Calculated properties

Within DFT-r2SCAN, an O atom (bonded to 2 In and 1 Ga; 3.59 Å from the defect) at an O vacancy holding two H (charge +2; as one H on metal and a hydroxyl; the missing O was bonded to 3 In and 1 Zn; nearest metals In at 1.8 Å, Zn at 2.0 Å, In at 2.4 Å, In at 2.6 Å and Ga at 3.5 Å) in amorphous InGaZnO4 (remark: such values missed their lab check; a learned potential made the glass; includes a lasting rearrangement of the glass) is found to have a ¹⁷O quadrupolar coupling constant C_Q of 5.81 MHz and a η_Q of 0.30.